Computed values

| compound | space group | case | method | remark | result | lab value |
|---|---|---|---|---|---|---|
| monoclinic Ga2HgSe2 | C2/m, no. 12 | (010) surface, 5.6 Å thin film | DFT (LDA) | - | electron affinity 4.66 eV | - |
| rhombohedral MoCo2Si3 | R3m, no. 160 | - | vdW-DF3-opt2 | doubtful: the gap is so narrow that the bands may be inverted | hole mass (harmonic mean over directions) 0.924 m_e | - |
| monoclinic ferric titanate (Fe2TiO5) | C2/c, no. 15 | point defect Ni_{Fe}, substitution level 1/8 | optB88-vdW | - | net spin moment of the cell 2 μB; largest spin moment on one atom 3.711 μB | - |
| rhombohedral Cu2PdSc4Mg | R-3m, no. 166 | (11-20) surface, 7.0 Å thin film | HSE12s | - | calculated band gap 0.00 eV | - |
| orthorhombic TiRb2F5 | Immm, no. 71 | - | SevenNet-l3i5 (machine-learned potential) | without LO-TO splitting | highest zone-center phonon frequency 486 cm-1 | - |
| Sc5Co4Pd | P4/mmm | (110) surface, 4.3 Å film | DFT (r2SCAN) | - | calculated band gap 0.00 eV | - |
| hexagonal SnPt | - | - | HSEsol | - | density of states within about 0.4 eV of the Fermi level 0.315 states/eV per atom | - |
| InSbSe3 | - | point defect V_{Se} (q = 0) (next to 1 In and 2 Sb) in a sheet, supercell size: 20 atoms, reference: pure elements | PET-OMat-S (machine-learned potential) | - | formation energy 1.37 eV | - |
| CdZn2STeSe | I212121 | - | DFT (PBEsol) | - | volume 22.2 Å³/atom | - |
| galena (lead(II) sulfide) | - | - | DFT (r2SCAN) | - | calculated band gap 0.70 eV | band gap = 0.41 eV (bulk) |
| orthorhombic tricopper silicide (Cu3Si) | Pmmn, no. 59 | - | optB86b-vdW | - | density of states within about 0.4 eV of the Fermi level 0.262 states/eV per atom | - |
| HBiSe2O6 | - | sheet | DFT (PBEsol) | doubtful | ionization energy 6.17 eV | - |
| tetragonal Cu4Nb4TaSi4 | I4/m, no. 87 | point defect Zn_{Cu}, substitution level 1/8 | r²SCAN+rVV10 | - | density of states within about 0.4 eV of the Fermi level 0.296 states/eV per atom | - |
| trigonal InSbSSe2 | P3m1, no. 156 | sheet, 2L | PET-OMat-S+D3(BJ) (machine-learned potential) | - | cleavage energy 0.38 J/m2 | - |
| Sr2Ir4InGe3 | C222 | Cu substituting for Ge (4-fold site), 1 in 9 | hybrid DFT (HSE06) | - | density of states within about 0.4 eV of the Fermi level 0.309 states/eV per atom | - |
| monoclinic MoSrGeO5 | C2/c, no. 15 | point defect H_{i} (q = 0), supercell size: 32 atoms | hybrid DFT (HSE06) | - | calculated widest gap near the Fermi level 0.955 eV; calculated gap between filled and empty levels 0.955 eV; net spin moment of the cell 9 μB; largest spin moment on one atom 1.632 μB | - |
| In2Ga3N3As2 | Cm | (010) surface, 3.6 Å film | DFT (r2SCAN) | - | ionization energy 5.46 eV | - |
| hexagonal GaCuMn | P-6m2, no. 187 | (11-20) surface, 8.1 Å thin film | DFT (PBEsol) | - | surface energy 1.74 J/m2 | - |
| tetragonal Nb3B2 | P4/mbm, no. 127 | point defect Mn_{Nb} (12-fold site), with 4.17% manganese | SOGGA | - | density of states within about 0.4 eV of the Fermi level 0.333 states/eV per atom | - |
| cubic CrCs2F6 | Fm-3m, no. 225 | - | DFT (r2SCAN) | doubtful: the cells may differ in a second way, such as a distortion that only some of them made, so their differences needn't come from the stated change | mean distance to the nearest neighbour 2.132 Å; shortest distance between two atoms 1.830 Å | - |
| tetragonal CrTi4N5 | I4/mmm, no. 139 | (110) surface, 8.4 Å thin film | hybrid DFT (HSE06) | not the ground state | work function 2.79 eV | - |
| trigonal TlRbS | P3m1, no. 156 | (11-20) surface, 6.4 Å thin film | HISS | - | calculated band gap 2.32 eV | - |
| monoclinic W2S3Te | C2/m, no. 12 | sheet, 3L | r²SCAN+D3(BJ) | - | mean distance to the nearest neighbour 2.453 Å; height between the outermost atoms 16.54 Å; mean spacing of the layers 6.522 Å | - |
| rhombohedral Hf5Sc3N8 | R-3m, no. 166 | point defect Sc_{Hf} (q = 0) (site 2 of 3), supercell size: 32 atoms, reference: pure elements | mBEEF | doubtful: it includes the strain energy of another functional's geometry | formation energy -0.76 eV | - |